Crystal & Symmetry & Case & Theory & Remark & Theoretical E$_{g}$ [eV] \\
\hline
Sr$_{3}$Fe$_{2}$O$_{8}$ & #12 & - & r²SCAN & - & 0.33 \\
Mo$_{x}$Mn$_{1-x}$Te$_{2}$ (x = 0.85) & #194 & chemically disordered alloy & HSE06 & - & 0.53 \\
SrAg$_{x}$Cu$_{1-x}$SF (x = 0.233) & #129 & chemically disordered alloy & HSE06 & - & 2.67 \\
CaV0.25Sc1.75O4 & P21/c & random alloy & HSE06 & - & 3.01 \\
Dy2CuB8O16 & P21/c & - & r²SCAN & 4f levels left out & 1.82 \\
Ca$_{x}$Sr$_{1-x}$SiO$_{3}$ (x = 0.25) & #2 & chemically disordered alloy & HSE06 & - & 6.25 \\
AgIn0.25Ga0.75Te2 & I-42d & random alloy & HSE06 & - & 1.16 \\
HgTe$_{1-x}$S$_{x}$ (x = 0.114) & #216 & chemically disordered alloy & HSE06 & - & 0.00 \\
(Y$_{x}$Sc$_{1-x}$)$_{2}$Si$_{2}$O$_{7}$ (x = 0.75) & #12 & chemically disordered alloy & HSE06 & - & 6.53 \\
Sr$_{6}$NiIr & #12 & - & r2SCAN+rVV10 & - & 0.00 \\
W$_{x}$Pt$_{1-x}$Se$_{2}$ (x = 0.75) & #194 & chemically disordered alloy & HSE06 & The cell didn't keep the structure that is given, since its atoms lie 0.35 Å (rms) from their sites, so its values are those of a distorted form & 0.52 \\
MgGe$_{x}$Si$_{1-x}$As$_{2}$ (x = 0.625) & #122 & chemically disordered alloy & HSE06 & - & 1.80 \\
anti-Ruddlesden–Popper Ba4As2O & I4/mmm & - & r2SCAN+rVV10 & - & 0.93 \\
LaS$_{2}$ & #62 & - & r²SCAN & - & 0.92 \\
Mg0.357Zn0.643V2O6 & C2/m & random alloy & HSE06 & - & 3.92 \\
Cu$_{2}$Cd$_{0.125}$Zn$_{0.875}$GeS$_{4}$ & #31 & chemically disordered alloy & HSE06 & - & 1.76 \\
Hf(S$_{1-x}$Te$_{x}$)$_{2}$ (x = 0.7595) & #164 & chemically disordered alloy & HSE06 & - & 0.32 \\
Rb$_{3}$Mg$_{2}$Br$_{7}$ & #65 & - & r2SCAN+rVV10 & - & 4.06 \\
Mo(S$_{1-x}$Te$_{x}$)$_{2}$ (x = 0.25) & #194 & chemically disordered alloy & HSE06 & - & 1.43 \\
CaMo0.25Fe0.75O3 & Pnma & random alloy & HSE06 & - & 1.16 \\
BiGaF$_{6}$ & #148 & - & r²SCAN & - & 5.48 \\
Hf$_{x}$Sn$_{1-x}$O$_{2}$ (x = 0.875) & #14 & chemically disordered alloy & HSE06 & - & 5.20 \\
Ga$_{x}$As$_{1-x}$P (x = 0.733) & #216 & chemically disordered alloy & HSE06 & The cell didn't keep the structure that is given, since its atoms moved up to 0.9 Å from their sites and it was strained by 7%, so its values are those of a distorted form & 0.74 \\
AgGa0.5Al0.5O2 & R-3m & random alloy & HSE06 & - & 2.43 \\